Computed values

| compound | space group | system | method | remark | result | expt. |
|---|---|---|---|---|---|---|
| Cd2Mg6S5Se3 | P3m1 | +3% biaxial strain in the (0001) plane | DFT-PBEsol | - | lattice constant a 4.232 Å; lattice constant c 25.93 Å; density 3.171 g/cm³; mean distance to the nearest neighbour 2.497 Å; shortest distance from S to its first shell of neighbours 2.439 Å; longest distance from S to its first shell of neighbours 2.554 Å | - |
| Si2W | Fm-3m | - | DFT-PBEsol | doubtful: it includes the strain energy of another functional's geometry | formation energy 0.48 eV per atom | Si2W (MoSi2-type, C11b, I4/mmm): formation enthalpy -0.318 eV/atom (298 K) |
| AlLi2NiO4 | C2/m | -1.5% biaxial strain in the (001) plane | SevenNet-l3i5 (machine-learned potential) | - | volume 8.3 Å³ per atom | - |
| Li2Se7SrTa2 | I4/mmm | - | MACE-MPA-0 (machine-learned potential) | - | lowest optical phonon at the zone centre (negative if imaginary) -71.52 cm⁻¹ | - |
| Pb2ZrSnO6 | Fm-3m | at 7.5 GPa | DFT-PBEsol | - | calculated smallest direct gap 2.503 eV | - |
| S8Sn2TiZr | - | two-dimensional (2D) nanosheet, +1.5% biaxial strain in its plane | HSEsol | - | calculated smallest direct gap 1.835 eV | - |
| In4SSeTe2 | Cm | -1.5% biaxial strain in the (100) plane | DFT-PBE | - | energy relative to the unstrained cell 2.183 meV/atom; mean in-plane stress, positive in tension -0.754 GPa | - |
| Mo2TaTi | Imm2 | +3% biaxial strain in the (100) plane | EAM (force field) | - | volume 17.1 Å³ per atom | - |
| GaNbTe4 | P2/m | - | PBE+D3(BJ) | - | formation energy -0.21 eV per atom | - |
| C2PbSi | P-6m2 | - | rev-vdW-DF2 | - | formation energy 1.56 eV per atom | - |
| Li2NbO6Ta | R3 | - | DFT-r2SCAN | - | volume 10.5 Å³ per atom | - |
| ZrPtGe | P-43m | - | PET-MAD-S 1.6 (machine-learned potential) | - | bulk modulus 105 GPa | - |